Within r2SCAN+rVV10, the reaction O-SnMe3* + NH3 → O-SnMe2(NH2)* + CH4 (co-reactant's ligand exchange; following O-H* + SnMe4 → O-SnMe3* + CH4; the grafted Sn is bonded to one O of the surface) on α-cristobalite SiO2(101) with 4.9 single silanols per nm² (1.63 nm² cell) is found to have a ZPE contribution to E_a (from the adsorbed state) of -0.10 eV, a zero-point vibrational energy (ZPVE) correction to the transition state energy with respect to the isolated reactants of -0.02 eV, a ZPE correction to E_ads (before reaction) of 0.08 eV and a ZPE correction to the reaction energy from separated reactants to separated products of 0.02 eV.